Simulation summary

formula, system, theory, result
gaseous CF3SF5, name: trifluoromethylsulfur pentafluoride, ωB97X-D3(BJ), C-F bond distance 1.324 Å; distance between S and C 1.907 Å; shortest S–F bond length 1.573 Å; greatest internuclear distance among the sulfur–fluorine bonds 1.584 Å
gaseous CH3CHF⁺, "singlet, cation of: 1-fluoroethyl radical", ωB97X-D3(BJ), C-F bond distance 1.254 Å; R_C–C 1.430 Å; shortest C–H bond length 1.088 Å; greatest internuclear distance among the carbon–hydrogen bonds 1.106 Å
gaseous CH2=CF⁺, "singlet, cation of: 1-fluorovinyl radical", ωB97X-D3(BJ), C-F bond distance 1.210 Å; R_C–C 1.263 Å; C-H bond distance 1.095 Å
gaseous C6F6, name: hexafluorobenzene, ωB97X-D3(BJ), C-F bond distance 1.330 Å; d(C–C) 1.387 Å
gaseous (COF)2⁺, "doublet, cation of: oxalyl fluoride", ωB97X-D3(BJ), C-F bond distance 1.262 Å; C-O bond distance 1.164 Å; R_C–C 1.746 Å
gaseous CHF2CHF2⁺, "doublet, cation of: 1,1,2,2-tetrafluoroethane", ωB97X-D3(BJ), C-F bond distance 1.282 Å; C-H bond distance 1.097 Å; R_C–C 2.035 Å